crystal; symmetry; system; method; remark; result
intermediate in the aqueous cleavage of the Si-C bond of Si(OH)2F-CH3 (a cluster model of a low-k organosilicate) by HF with H3O⁺; -; "3 further explicit waters, etchant at 1 mol/L, its parts already together, associative path; at this point: adduct"; ωB97M-V/SMD//B3LYP-D4; -; "Si-C WBO (bond to leaving group) 0.79; IAO atomic charge at the Si centre 1.88 e; leaving C atom charge (IAO) -0.93 e"
α-Al2O3; -; nearest-neighbor C_Al–Zn_Al pair, most stable configuration of each charge state; DD-r2SCAN; "the supercell may bias an open shell's anisotropy; not checked against measurements"; "lowest principal value of the defect elastic dipole, q = +1, Fermi energy at the valence-band maximum (expansion positive) 4.4 eV; median eigenvalue of Pij for q = +1 and EF = Ev (positive = lattice expansion) 6.7 eV; largest principal value of the elastic dipole tensor in charge state +1 with the Fermi level at the VBM (positive for lattice expansion) 24.9 eV"
ZrSiO4; I41/amd; Al on Si's site, net spin 1 μB at charge 0 and 0 μB at charge -1; HISS; the same atoms are lower as another defect; "ΔQ in the one-dimensional configuration coordinate diagram (0/-1) 2.58 amu^½ Å; largest atomic displacement between the 0 and -1 charge states 0.20 Å"
BaZrO3 perovskite with 2 Nd on Ba sites and 1 barium vacancy per 8 f.u.; -; stress-free orthorhombic cell (Pmm2), most stable ordering examined; DD-PBE0 on r2SCAN+rVV10 geometries; "not checked against measurements; 4f levels left out"; calculated electronic band gap 5.40 eV
outward diffusion of O at the Si/Ti-terminated TiSi(210) surface; -; axes b < c < a, the most weakly bound atom of an adsorbed layer of 10.3 O atoms/nm² (10 per cell), with the others left on the surface, from its most stable site 2.15 to 4.3 Å deep to that up to 2.15 Å deep; r2SCAN+rVV10 + harmonic transition-state theory on rescaled rev-vdW-DF2 geometries and vibrations; not checked against measurements; "log₁₀[k(200 °C)/s⁻¹] 6.4; log₁₀[k(300 °C)/s⁻¹] 7.5; log₁₀[k(400 °C)/s⁻¹] 8.3"
amorphous In-Ga oxide (In:Ga = 3:1); -; "O atom (bonded to 2 In and 1 Ga; 3.28 Å from the defect) at an O vacancy with one H 3.2 Å away (charge -1; as H on metal; the missing O was bonded to 4 In; the metals nearest to the vacant site are In at 1.8 Å, In at 1.8 Å, In at 2.4 Å, In at 3.8 Å and In at 3.8 Å)"; LAK on r2SCAN geometries; "such values missed their lab check; a learned potential made the glass; metals trap two of the electrons, and in HSE06 such forms are almost never as stable as charge +1"; nuclear quadrupole coupling constant C_Q of ¹⁷O 4.57 MHz
Ge dangling bond back-bonded to three Si atoms near the SiO2/relaxed Si0.75Ge0.25(001) interface; -; 0.5 Å into the Si0.75Ge0.25 from interface 2, total charge 0, reaction: Ge• + H2O → Ge-OH + H; LC-ωPBE; "one path at one site in one model; the released atom ends up bonded, not free; the products have a lower arrangement; not checked against measurements"; "barrier height for the reverse reaction 0.69 eV; EFS − EIS 1.39 eV"
alpha-quartz SiO2; -; nearest-neighbor S_O–Va_Si pair, charge +1, spin 1/2, about C1 symmetry, nucleus: O with 2 Si at 1.61 to 1.62 Å, 3.5 Å from the atom with the most spin; DD-PBE0 on HSE06 geometries; this charge is never the stable one; "¹⁷O hyperfine coupling (Axx + Ayy + Azz)/3 -5.91 MHz; electron–nuclear dipolar coupling constant T for ¹⁷O (A∥ = A_iso + 2T) -0.88 MHz; ¹⁷O quadrupole coupling constant -5.54 MHz; ∫(ρ↑ − ρ↓) dV over the atom's Voronoi cell 0.012 electrons"
HfZrO4; Cmmm, No. 65; B_i; HSE06; "a lower state may be missing; an unsure finite-size correction; the carriers may be the host's own; a charge may not be stable; the host's gap may be too narrow; this method missed its lab check"; (5-/3-) level's depth below the conduction band minimum 0.34 eV
MoSi2; I4/mmm; Ir on Mo's site; PBEsol on r2SCAN geometries; "not checked against measurements; may not be converged with the cell's size"; heat of solution of iridium (references: bulk Ir and bulk Mo) 1.23 eV
Mo((CH3)3CN)2Cl2 adsorbed on Mo(110) precovered with 5.7 CH3 per nm²; -; 1.75 nm² surface supercell; rev-vdW-DF2; a ligand has nearly left the adsorbed molecule; "minimum Mo-Mo bond length between adsorbate and surface 2.56 Å; shortest adsorbate-to-substrate N–Mo bond distance 2.02 Å; shortest adsorbate-to-substrate Cl–Mo bond distance 2.52 Å; maximum C–C bond distance in the adsorbate 1.54 Å; longest Mo–N bond in the adsorbed species 1.94 Å; longest C–N bond in the adsorbed species 1.49 Å"
amorphous Ga-Zn-O with Ga:Zn = 1:1; -; "O atom (neighbours Zn at 1.88 Å (which has 4 O), Zn at 1.96 Å (4 O), Zn at 1.97 Å (4 O), Zn at 2.04 Å (3 O); 3.03 Å from the defect) at interstitial H (charge -1; as H on metal; nearest metals Zn at 1.6 Å, Ga at 2.1 Å, Ga at 2.4 Å, Zn at 3.0 Å and Zn at 3.1 Å)"; LAK on r2SCAN geometries; "such values missed their lab check; a learned potential made the glass; usually not the lowest form at this charge"; "nuclear quadrupole coupling constant C_Q of ¹⁷O -1.75 MHz; η (EFG) 0.53"
rutile TiO2; P42/mnm; Re on Ti's site, net spin 2 μB at charge +1 and 3 μB at charge 0, in a metastable form at charge +1; r2SCAN; "depends on the cell's size; such energies were too low in their lab check"; vertical optical transition energy for electron ionization at q = 0 1.14 eV
in-plane migration of the F interstitial along the Σ5 (310)[001] symmetric tilt boundary of CsCl-structure NiAl; -; -; r2SCAN; not checked against measurements; segregation energy relative to the same defect in bulk NiAl (negative = favourable) -2.26 eV
ZrSi2; Cmcm, No. 63; Zn diffusion via vacancies, Si-site substitution with a V_Si partner, c < a < b setting; r2SCAN; -; "net atomic charge of Zn from Bader analysis, lowest-energy state -0.18 e; Zn magnetic moment in the lowest-energy configuration 0 μ_B; defect relaxation volume in the ground state -4.0 Å^3; closest Zn-Si contact in the lowest-energy structure 2.58 Å; closest Zn-Zr contact in the lowest-energy structure 2.87 Å"
wurtzite AlN; P63mc; O on N's site next to Zr on Al's site, charge 0, spin 1, about Cs symmetry, nucleus: Zr with 4 N at 2.10 to 2.69 Å and 1 O at 2.21 Å, part of the defect and with the most spin; PBEsol on HSE06 geometries; "not checked against measurements; the ground state is unsure"; e²qQ/h (⁹¹Zr) -11.7 MHz
excess Rh atom in non-crystalline CaMgSi2O6; -; charge state q = +1, electron chemical potential at midgap, average over the cells' most stable sites; PBEsol on r2SCAN geometries; "not checked against measurements; a learned potential made the glass; this method may prefer other sites"; "formation energy in the Rh-rich limit (bulk Rh reference) 3.20 eV; formation energy with μ_Rh set to the energy of an isolated Rh atom -3.47 eV"
polar orthorhombic Hf0.5Zr0.5O2 (No. 29) with 3.12% of the anions replaced by N and 1.56% of the O sites vacant to balance charge; -; (001) thin film, in-plane biaxial strain 0%, one Hf16Zr16O61N2 quasirandom supercell, homogeneous ferroelectric switching along the Pbcm path in which O²⁻ penetrates the cation planes; r2SCAN+rVV10; -; "transition-state cell volume normalised by the number of cation sites 33.02 Å^3; calculated electronic band gap (at the transition state) 3.08 eV"
MgO; -; N_O, μ_tot(q = +4) = 1 μB, μ_tot(q = +3) = 0 μB; HISS; "it has rearranged away from the named sites; an unsure charge correction; such values missed their lab check"; "ΔE_rel at q = +4, initial geometry q = +3 1.74 eV; Huang–Rhys factor on the q = +4 potential energy surface, starting from the q = +3 structure 23; effective phonon energy ħΩ in charge state +4, along the +4/+3 configuration coordinate 73 meV; ΔE_rel at q = +3, initial geometry q = +4 1.77 eV; Huang–Rhys factor on the q = +3 potential energy surface, starting from the q = +4 structure 25; effective phonon energy ħΩ in charge state +3, along the +4/+3 configuration coordinate 66 meV"
solid Pt(C9H12F6NO2)2 (C9H12F6NO2 has SMILES COCCN=C(C)CC([O-])(C(F)(F)F)C(F)(F)F); -; molecular crystal, space group P-1, 1 formula unit per primitive cell, hypothetical packing copied from the Pd analogue; rev-vdW-DF2; "this method missed its lab check on differences between like compounds; melting and decomposition are ignored; this method overstates metal-organics' vapor pressures, on average over tenfold; this functional's sublimation energies depend on the pseudopotentials"; "log₁₀[p_vap(25 °C)/Pa] -9.0; log₁₀[p_vap(175 °C)/Pa] 0.3; log₁₀[p_vap(225 °C)/Pa] 2.1; log₁₀[p_vap(275 °C)/Pa] 3.6; sublimation point at 1 Torr 498 K"
monoclinic ZrO2; -; nearest-neighbor Sr_Zr–Va_O pair, charge +1, spin 1/2, on the O site with 3 Zr at a mean 2.09 Å, about C1 symmetry, nucleus: O with 3 Zr at 2.04 to 2.11 Å, 2.7 Å from the atom with the most spin; r2SCAN on HSE06 geometries; this charge is never the stable one; "¹⁷O quadrupole coupling constant -0.67 MHz; ∫(ρ↑ − ρ↓) dV over the atom's Voronoi cell 0.025 electrons"
Mo3Si; Pm-3n; Cd migration by the vacancy mechanism, on Mo's site, paired with a vacancy of Mo, rich limits set by the pure elements or spontaneous vacancies, ignoring other compounds; optB86b-vdW on r2SCAN geometries; "the same calculation in r2SCAN missed its lab check; an upper bound; diffusion in real samples may be far faster"; "Ea for diffusion, equilibrium cv, Mo-rich 3.95 eV; Ea for diffusion, equilibrium cv, Si-rich 3.54 eV"
P21/c ZrO2 co-doped with 6.25% V on the cation sublattice and 3.12% N on the anion sublattice; -; stress-free, Zr30V2O62N2 SQS supercell, one configuration; r2SCAN+rVV10; -; "monoclinic angle β 99.2 °; volume per cation 34.84 Å^3"
β-Si3N4(0001) with 6.0 NH2 and 6.0 NH per nm²; -; "C atom (in C4H10O2Sb; bonded to 2 H, O and C; one of 2 alike) of the adsorbed product of the step N-H* + Sb(OEt)3 → N-Sb(OEt)2* + EtOH, coverage 0.67 per nm²"; r2SCAN ΔSCF on r2SCAN+rVV10 geometries; "not checked against measurements; the product may have lower forms; less sure, as electrons probably drifted into a level that the hole pulls down"; "core-level C 1s binding-energy shift (relative to C bonded to 2 H, O and C in gaseous Sb(OEt)3) -1.70 eV; final-state (screening) part of the C 1s shift (relative to C bonded to 2 H, O and C in gaseous Sb(OEt)3) -1.01 eV"
diamond (C); -; Pt_C, charge +1, spin 1/2, about C3v symmetry, nucleus: Pt with 7 C at 1.86 to 2.52 Å, part of the defect, 1.86 Å from the atom with the most spin; DD-PBE0 on HSE06 geometries; -; ∫(ρ↑ − ρ↓) dV over the atom's Voronoi cell 0.233 electrons
single added water, H₂O or 2OH, in amorphous Ga–Zn–O (Ga:Zn = 1:2 at.); -; charge 0, as two hydroxyls, with O bonded to Zn at 1.98 Å, Zn at 2.00 Å, Zn at 2.11 Å, and O bonded to Zn at 1.89 Å, Zn at 1.94 Å, Zn at 2.22 Å; r2SCAN; a learned potential made the glass; "largest harmonic vibrational wavenumber with only the defect atoms free to move 3690 1/cm; average net Bader charge on that O -1.27 e"
amorphous indium gallium zinc oxide with an atomic ratio of In:Ga:Zn = 3:1:2; -; "Zn atom (bonded to 4 O; 2.50 Å from the defect) at an O vacancy holding two H (charge +2; as one H on metal and a hydroxyl; the missing O was bonded to 1 In and 2 Zn; nearest metals Zn at 1.9 Å, Zn at 2.0 Å, In at 2.1 Å, In at 3.3 Å and Ga at 3.4 Å)"; r2SCAN; "not checked against measurements; a learned potential made the glass; without the cell's charged background, about 0.2 eV higher per unit of positive charge; with the core hole its sign may differ"; "initial-state chemical shift of the Zn 1s binding energy from its mean in the defect-free film 0.22 eV; initial-state chemical shift of the Zn 1s XPS binding energy from the same atom's defect-free value 0.17 eV"
tetragonal (P42/nmc) HfO2 with Ce on 12.5% of the cation sites; -; clamped to the polar phase's (111) plane at +2% biaxial strain, in its own lowest orientation, one quasi-random Hf28Ce4O64 cell; PBEsol; "the same calculation in r2SCAN+rVV10 missed its lab check; the tetragonal cell is distorted, and is tetragonal only on average"; energy relative to the polar orthorhombic Pca2_1 film 21.9 meV per formula unit
α-AlF3(01-12) with one added AlF3 unit; -; "ligand transfer F* + Al(CH3)3 → CH3* + AlF(CH3)2, which hands CH3 to the added Al atom (originally bonded to 5 F; already with 2 CH3 in place of as many F), 1.92 nm² cell"; rev-vdW-DF2//r2SCAN+rVV10; not checked against measurements; "adsorption energy E_ads prior to reaction, with negative values for exothermic adsorption -1.69 eV; reaction energy with the surface in its lowest-energy configuration found, separated reactants to separated products 0.74 eV"
(101) facet of ZnF2; -; reaction Zn* + 2 F* + CH4(g) → Zn vacancy + ZnF(CH3)(g) + HF(g) at a top Zn atom (originally bonded to 5 F), surface unit cell of 1.32 nm²; rev-vdW-DF2//r2SCAN+rVV10; r2SCAN+rVV10 missed its lab check on which materials etch; ΔE_overall per atom removed 3.54 eV
layered hexagonal (held flat) Al0.67Sc0.33N with P on 2.08% of the anion sites; -; stress-free, one quasi-random Al32Sc16PN47 cell; HSE06 on r2SCAN+rVV10 geometries; not checked against measurements; energy difference from the wurtzite phase, E − E_wurtzite 115.1 meV per formula unit
Hf(HBr)NBr2* formation from Hf(NH)Br3* on Hf/N-terminated HfN(100); -; -; r2SCAN+rVV10//rev-vdW-DF2; the same calculation in rev-vdW-DF2 missed its lab check; activation energy (Ea) relative to the adsorbed reactant state 3.51 eV